DFT results

formula	system	method	interatomic distance r(Si-B) for the bond to the departing group [Å]
intermediate in the aqueous cleavage of the Si-B bond of SiH2(OH)-BH3⁻ (a cluster model of boron-doped silicon) by HF	3 further explicit waters, etchant at 1 mol/L, direct path with no adduct; at this point: with the bond whole	B3LYP-D4/C-PCM	2.246